Simulation summary

Calculations on cubic Li2PtAl (No. 216) with DFT-HSE06 yield a computed band gap E_g of 0.0 eV. Calculations on hexagonal W3MoSe8 (No. 187) (-1.2% (0001) biaxial strain) with PBE0 yield a computed band gap E_g of 2.1 eV. Calculations on Sr3SSe2 (Immm) with DFT-HSE06 yield a computed band gap E_g of 3.1 eV. Calculations on B4 ZnO (uniaxial strain ∥ [11-20]: +1%) with LAK yield a computed band gap E_g of 1.5 eV. When unstrained ZnO (wurtzite, P63mc) is measured, the band gap is 3.37 eV. With GFN1-xTB (tight binding), we obtain for trigonal GeSi2 (No. 164) (at 0.5 GPa) a computed band gap E_g of 0.4 eV. With HISS, we obtain for monoclinic Rh3PtGa2 (No. 10) (+3% biaxial (001) strain at constant perpendicular cell length) a computed band gap E_g of 0.0 eV. Calculations on orthorhombic InAl2P3 (No. 44) with TASK yield a computed band gap E_g of 2.4 eV. With PBEsol+U, we obtain for tetragonal Be2ZnHgS4 (No. 111) a computed band gap E_g of 2.0 eV. Calculations on Sr6Ca2N4Se (R3m) (+0.8% biaxial strain in the (0001) plane) with DFT-r2SCAN yield a computed band gap E_g of 0.5 eV. Calculations on tetragonal Li2BaTiO4 (No. 121) (+1.5% strain along the [001] axis, no transverse cell relaxation) with DFT-HSE06 yield a computed band gap E_g of 6.0 eV. With mTASK, we obtain for monoclinic HfZrO4 (No. 11) (same cell size and shape as HfTiO4) a computed band gap E_g of 6.8 eV. With r²SCAN50, we obtain for Pb2O3 (P21/c) (at 12 GPa) a computed band gap E_g of 4.3 eV. Calculations on cubic TiIrBi (No. 216) (at 2 GPa) with DFT-r2SCAN yield a computed band gap E_g of 1.0 eV. Calculations on CdZn3S3Te (P3m1) with DFT-HSE06 yield a computed band gap E_g of 1.1 eV. With DFT-HSE06, we obtain for cubic Ag3Co4Si4 (No. 217) a computed band gap E_g of 0.0 eV. Calculations on tetragonal Ti2CoAl3 (No. 123) (same cell size and shape as Mn2CoAl3) with WC yield a computed band gap E_g of 0.0 eV.